Simulation summary

According to HSE06 (partly with r2SCAN force constants) + T-matrix and Boltzmann transport, Bi on Ga's site in wurtzite GaN [P63mc] (charge +2, no free-carrier scattering, 1e20 defects/cm³, averaged over directions) (remark: the same calculation in r2SCAN missed its lab check on dopants that give free carriers; from a small supercell, whose images affect the defect strongly) has a lattice thermal conductivity at 300 K with defect scattering from the mass difference only of 106 W m⁻¹ K⁻¹.
At the rev-vdW-DF2//r2SCAN+rVV10 level, initially unpassivated niobium (110) surface with sulfur adsorbed to an areal density of 6.5 atoms/nm² (surface unit cell of 0.92 nm²) (remark: r2SCAN+rVV10 missed its lab check on level shifts) shows a WF of 5.39 eV and a ΔΦ relative to the unmodified surface of 0.67 eV.